the (100) Ba2 Mg1 Sr8 surface (C2/m) (8.3 Å thick film) was studied in HSE06, where its electron work function equals 2.4 eV.